r2SCAN predicts that the SrRh₂Sn₂(100) surface (I4/mmm, no. 139) (thickness t = 4.4 Å) has a surface energy per unit area of 1.1 J/m2.